First-principles data

[r2SCAN+rVV10] Ge(100)-(2×1), with one H on each dimer atom, reaction Ge-H* + SiH2(NEt2)2 → Ge-NEt2* + SiH3(NEt2) (ligand's swap with surface hydrogen), 1.28 nm² cell: bond distance of the new Ge-N bond in the product state = 1.83 angstrom